Calculations on a neutral oxygen vacancy defect (next to 2 Ir) in pyrochlore Ir₂Lu₂O₇ (44-atom cell, from the pure elements) with MACE-MPA-0 (machine-learned potential) yield a ΔE_f of 2.72 eV.

Calculations on a neutral copper-on-platinum antisite defect in tetragonal GaCuPt₂ (space group P4/mmm) (32-atom cell, from the pure elements) with HSE06 (remark: doubtful: it includes the strain energy of another functional's geometry) yield a ΔE_f of 0.75 eV.